Simulation summary

| compound | symmetry | functional | volume per atom [Å³/atom] |
|---|---|---|---|
| orthorhombic Ag5 Au1 Cu2 | Pmm2, orthorhombic | DFT (r2SCAN) | 15.9 |